extra carbon atom in an interstitial position near the SiO2/SiC(11-20) boundary (4H polytype), 0.9 Å into the 4H-SiC from interface 1, bonded to 1 C + 2 Si at charge +2, bonded to 1 C + 3 Si at charge -2; TASK (remark: one site in one model; one charge is only metastable; a lower state of another sort isn't counted; the defect moves or rebonds away from this site; the same calculation in HSE06 missed its lab check); 0/-1 CTL referenced to the 4H-SiC VBM: 3.31 eV